Simulation summary

LDA on r2SCAN+rVV10 geometries predicts that a freestanding rutile-type TiO<sub>2</sub> (P42/mnm) nanosheet with (110) faces and a thickness of 6 cation layers (bare 2×1 supercell of 38 Å² with 1 La substituting for Ti and 1 interstitial H, dopants in cation layer 2 from the surface) (remark: the same calculation in r2SCAN+rVV10 missed its lab check) has a ΔE<sub>seg</sub> referenced to the film's central layers (negative if exothermic) of -0.764 eV per La.

r2SCAN on r2SCAN+rVV10 geometries gives a free-standing (010) slab of polar orthorhombic (Pca21) Hf<sub>0.5</sub>Zr<sub>0.5</sub>O<sub>2</sub> with 6 cation layers (polar axis c, Hf and Zr in alternate planes, 2×1 cell, bare, doped with 2 La for Hf and 1 O vacancy per 53 Å² cell, dopants in the outermost cation layer) (remark: the same calculation in r2SCAN+rVV10 missed its lab check; includes a lasting rearrangement of the host; the doped film is only metastable with the dopants in the middle) a ΔE<sub>seg</sub> referenced to the film's central layers (negative if exothermic) of -0.694 eV per La.

LDA on r2SCAN+rVV10 geometries gives a slab model of the monoclinic ZrO<sub>2</sub> (111) surface (P21/c, free-standing, 6 cation layers) (unpassivated, 1 La on Zr sites plus 1 interstitial H per 49 Å² surface cell, dopants in the subsurface cation layer) (remark: the same calculation in r2SCAN+rVV10 missed its lab check) a ΔE<sub>seg</sub> referenced to the film's central layers (negative if exothermic) of -0.748 eV per La.